Q: What does r²SCAN give for arsenic-site tin in Ti4AuAsN2 (P-6m2) (1 in every 4 substituted)?
A: The ΔE_sub is 1.86 eV.

Task: estimate the optB88-vdW result for calcium-site strontium in CaCuPtGe2 (I-4m2) (1 in every 5 substituted) (remark: doubtful: it includes the strain energy of another functional's geometry).
Answer: ΔE_sub -0.04 eV

Task: estimate the SCAN+rVV10 result for tin-site antimony (site 1 of 2) in MgSnO2 (Pmm2) (1 in every 6 substituted) (remark: doubtful).
Answer: ΔE_sub 1.45 eV

Task: estimate the PET-MAD-S 1.6 (machine-learned potential) result for cadmium-site tellurium in rock-salt CdO (1 in every 16 substituted).
Answer: ΔE_sub 2.23 eV

Task: estimate the HSE result for molybdenum-site gallium in γ-MoC (P-6m2) (1 in every 18 substituted).
Answer: ΔE_sub 4.56 eV

Q: What does r2SCAN+rVV10 give for tin-site lead in PdAu6Sn (P-6m2) (1 in every 6 substituted)?
A: The ΔE_sub is 0.45 eV.

Q: What does optPBE-vdW give for germanium-site gallium in Zr5GeSb3 (P63/mcm) (1 in every 4 substituted) (remark: doubtful: it includes the strain energy of another functional's geometry)?
A: The ΔE_sub is 0.13 eV.

Q: What does MACE-MPA-0 (machine-learned potential) give for nitrogen-site oxygen (next to 3 Zr) in Zr3Si3N8 (R3) (1 in every 16 substituted)?
A: The ΔE_sub is -3.36 eV.

Task: estimate the r²SCAN result for silicon-site copper in Ta2Si (I4/mcm) (1 in every 8 substituted).
Answer: ΔE_sub 1.27 eV

Q: What does r²SCAN give for nitrogen-site oxygen (next to 4 Hf and 2 Zr) in ordered Hf1.5Zr0.5N (C2/m) (1 in every 12 substituted)?
A: The ΔE_sub is -1.59 eV.

Task: estimate the r²SCAN result for tellurium-site niobium (site 2 of 2) in Ag2Te2O7 (Imma) (1 in every 8 substituted).
Answer: ΔE_sub -6.84 eV

Task: estimate the r2SCAN+D3(BJ) result for sulfur-site selenium in Nb3S (C2) (1 in every 8 substituted).
Answer: ΔE_sub 1.09 eV

Task: estimate the r²SCAN result for nitrogen-site carbon (site 3 of 3) in Hf5NbN6 (P-6m2) (1 in every 24 substituted).
Answer: ΔE_sub 1.21 eV

Task: estimate the GGA-PBEsol result for titanium-site hafnium (next to 6 Al and 6 Ti) in TiAl (Pmma) (1 in every 16 substituted).
Answer: ΔE_sub 0.28 eV

Q: What does r2SCAN+SOC give for palladium-site platinum in ScPdNiSi3 (C2/m) (1 in every 8 substituted) (remark: doubtful: it includes the strain energy of another functional's geometry)?
A: The ΔE_sub is -0.50 eV.

Task: estimate the r2SCAN+D3(BJ) result for indium-site thallium (next to 8 In, 2 La and 2 Y) in LaYIn6 (P4/mmm) (1 in every 24 substituted).
Answer: ΔE_sub 0.29 eV

Q: What does MACE-MPA-0 (machine-learned potential) give for oxygen-site tellurium (2-fold site) in In2Ge2O7 (Fd-3m) (1 in every 28 substituted)?
A: The ΔE_sub is 6.83 eV.

Q: What does r2SCAN+D3(BJ)+SOC give for barium-site scandium in double perovskite Ba2MgTeO6 (1 in every 8 substituted)?
A: The ΔE_sub is 2.29 eV.

Q: What does GGA-PBEsol give for Si substituting for Ni (site 2 of 2) in CaNi4O8 (R-3m) (1 in 8)?
A: The ΔE_sub is -5.72 eV.

Q: What does DFT-LDA give for tellurium-site selenium in Sc2SbTe (P4/mmm) (1 in every 8 substituted) (remark: doubtful: it includes the strain energy of another functional's geometry)?
A: The ΔE_sub is -0.95 eV.

Task: estimate the r²SCAN result for arsenic-site bismuth (site 2 of 2) in Sc5As4Se (C2/m) (1 in every 12 substituted).
Answer: ΔE_sub 2.09 eV

Q: What does HSE give for Y substituting for Sc in rock-salt ScS (Fm-3m) (1 in 27)?
A: The ΔE_sub is -0.16 eV.

Q: What does mBEEF give for barium-site yttrium in tetragonal BaTiO3 (1 in every 8 substituted) (remark: doubtful: it includes the strain energy of another functional's geometry)?
A: The ΔE_sub is -0.21 eV.

Task: estimate the GAM result for aluminum-site gallium (site 6 of 7) in MoAl4 (Cm) (1 in every 24 substituted) (remark: doubtful: this method may have relaxed the cell to another structure than the given one).
Answer: ΔE_sub -0.22 eV